First-principles data

At the rev-vdW-DF2 level, the band of the Ga-O stretch of OH bonded to Ga (mixed with the bend of OH bonded to two Zn; the lower in wavenumber of 2 such; 2 modes per cell) at the reacting site before the step O-H* + AlMe3 → O-AlMe2* + CH4 on amorphous InGaZnO4 with 6.9 OH per nm² (1.2 nm² cell) (remark: one small patch, and a learned potential made the glass) shows a mean length of the stretching bonds of 1.840 Å.
At the HSE06 on r2SCAN+rVV10 geometries level, Li-P codoped zincblende AlN with 4.17% and 4.17% of the cations replaced, respectively (zero external stress, random alloy modelled by one Al44Li2P2N48 SQS) (remark: not checked against measurements) shows an energy relative to the wurtzite phase of 81.1 meV per formula unit.
According to optB88-vdW//rev-vdW-DF2, adsorbed SiH2I2 on Si-terminated NbSi2(10-12) carrying 5.2 pre-adsorbed I per nm² (surface cell area 1.53 nm²) (remark: the same calculation in rev-vdW-DF2 missed its lab check on clean surfaces; the surface itself rearranges; an adsorbate has partly split; an adsorbed state may be short-lived; it may split as it lands; it binds differently on the clean surface) has a change in adsorption energy from the clean surface (positive if weaker) of 0.67 eV.
At the RPBE on rescaled r2SCAN geometries level, an interstitial F atom (F_i) in Os (P63/mmc, no. 194) (most favorable site, F 4-fold coordinated to Os, μ_F referenced to HF consumed and H2 formed) (remark: not checked against measurements) shows a solution energy (without zero-point energy) of 8.10 eV and a solution energy (with zero-point energy from r2SCAN) of 8.09 eV.
According to HSE06-D3(BJ)//r2SCAN+rVV10, the reaction O-AlEt2* + N2H4 → O-AlEt(NHNH2)* + C2H6 (co-reactant's ligand exchange; following O-H* + AlEt3 → O-AlEt2* + C2H6; the grafted Al is bonded to one O and one OH of the surface) on α-cristobalite SiO2(101) slab with 4.9 single Si–OH groups per square nanometer of surface (1.63 nm² supercell) (remark: r2SCAN+rVV10 missed its lab check on barriers) has an activation barrier (from the adsorbed state) of 0.90 eV, a transition-state energy (relative to the separated reactants) of -0.32 eV and a reverse barrier (from the adsorbed products) of 0.54 eV.
According to BEEF-vdW on rev-vdW-DF2 geometries, an ordered monolayer of the alcohol C4H10O (R-OH → RO* + H*, R = butyl, H* on a surface anion) on bare GaN(10-10) (remark: not checked against measurements; a small difference, which magnifies errors) has a reaction energy per added molecule (on going from 2.43 to 3.04 per nm², negative if favourable) of -3.2 eV and a reaction energy per added molecule (on going from 3.04 to 4.06 per nm², negative if favourable) of -2.0 eV.
According to r²SCAN, an O atom (bonded to 1 Ga and 2 Zn at 1.84 to 2.00 Å) in amorphous Ga-Zn oxide (Ga:Zn = 1:5) (defect-free, quenched sample 7) (remark: such values missed their lab check; a learned potential made the glass) has a quadrupole coupling C_Q of ¹⁷O of 3.46 MHz and a field-gradient asymmetry η of 0.75.
According to PBEsol, a 3-atom Nb cluster on monolayer MoSe2 (lowest form found, unreacted with the surface) (remark: the same calculation in r2SCAN+rVV10 missed its lab check; rests on an intact structure that is metastable against reacting with the surface; the program warned about an electronic state) has an energy to detach one atom as an isolated adatom of 3.50 eV.
According to r2SCAN+rVV10//rev-vdW-DF2, the reaction PtF6(g) + 3 HCOOH(g) → Pt(s) + 3 CO2(g) + 6 HF(g) (remark: this method missed its lab check, putting depositions too far uphill) has an electronic reaction energy of -8.57 eV, a reaction free energy with each gas at 1 bar (200 °C) of -11.83 eV, a reaction free energy with each gas at 1 bar (300 °C) of -12.47 eV and a reaction free energy with each gas at 1 bar (400 °C) of -13.12 eV.
According to transition-state theory with Eckart tunneling on ωB97M-V//ωB97X-D3(BJ), the gas-phase protolysis Rh(EtCp)(CO)2 + CH3OH → Rh(CH3O)(CO)2 + EtCpH (EtCpH: 1-ethylcyclopentadiene) (remark: this method missed its lab check on rates) has a log10 of the reaction probability per collision (100 °C, high-pressure limit) of -23.9, a log10 of the reaction probability per collision (200 °C, high-pressure limit) of -18.6, a log10 of the reaction probability per collision (300 °C, high-pressure limit) of -15.4 and a log10 of the reaction probability per collision (400 °C, high-pressure limit) of -13.8.
According to PBEsol, (Be, Zr)-codoped w-AlN with Be on 12.5% and Zr on 12.5% of cation sites (stress-free, single Al36Be6Zr6N48 special quasirandom structure, lowest-barrier path found without constraints for polarization reversal in 48 formula units) (remark: not checked against measurements) has a switching barrier of 56.4 meV per formula unit.
At the r2SCAN on r2SCAN+rVV10 geometries level, technetium-doped 2H-MoSe2 (P63/mmc) at a doping level of 6.7×10²⁰ atoms/cm³ (4.17% Mo-site substitution) (bulk layered crystal, periodic neutral dopants, undoped r2SCAN+rVV10 lattice, site symmetry mm2, no SOC) (remark: not checked against measurements; another form is close in energy, and other methods may prefer it) shows a shift of the valence band edge on doping (aligned at the host's cores) of -0.026 eV, a spectral weight kept by the valence band edge of 96 %, a share of the valence band edge on Tc of 3.7 %, a spin splitting of the valence band edge (minority minus majority) of 0.049 eV, a shift of the conduction band edge on doping (aligned at the host's cores) of -0.031 eV and a spectral weight kept by the conduction band edge of 64 %.